Simulation summary

## ZnZrO3 (R-3)
DFT (PBEsol) results
E_f: -2.61 eV atom⁻¹